Simulation summary

bare Mo(110) surface versus an amorphous Si₃N₄ surface with 4.3 NH₂ per nm² and 4.3 NH per nm², initial uptake of MoOF4 after the inhibitor aniline (100 Pa; a full layer wherever it stays), P_prec = 10 Pa
functional: transition-state theory on r2SCAN+rVV10 (no better than guessing on published processes)
remark: this method missed its lab check on sticking probabilities; first steps on ideal surfaces, not a film's selectivity; one patch of a glass that a learned potential made; the slab has a lower form; this approach missed its lab check on selectivity
log10 uptake rate on Mo(110) minus log10 uptake rate on Si₃N₄ at 250 °C: 0.0